First-principles data

formula & space group & functional & calculated E$_{CBM}$ − E$_{VBM}$ over the mesh k-points only (may exceed the true E$_g$, taken as 0 if below 0.1 eV) [eV] \\
\hline
Sr$_5$V$_5$O$_{14}$ & P$\bar{3}$m1, #164 & r²SCAN & 0.25 \\
Sr$_3$CoNbO$_7$ & Aea2, #41 & PBE+U & 0.57 \\
Re4Mn9Co & P63/mmc & PBE & 0.00 \\
SrAgCoF$_6$ & Cc, #9 & r²SCAN & 0.33 \\
Na6CrNi5O12 & P-1 & r²SCAN & 0.00 \\
V$_4$CdO$_{10}$ & C2/m, #12 & PBE+U & 0.99 \\
Rb$_3$Ni$_2$F$_9$ & P6$_3$/mmc, #194 & PBE+U & 2.40 \\
Cs$_3$Fe$_2$NiF$_9$ & C2, #5 & PBE+U & 3.90 \\